Compound; Method; Remark; log10 of an upper bound on the high-pressure rate constant in s⁻¹ at 200 °C; log10 of an upper bound on the high-pressure rate constant in s⁻¹ at 300 °C; log10 of an upper bound on the high-pressure rate constant in s⁻¹ at 400 °C
gas-phase reaction Nb(CF3)Cl4 → NbCl4 + CF3; a collision-limit estimate on ωB97M-V//PBE0-D3(BJ); not checked against measurements; 4.3; 6.8; 8.6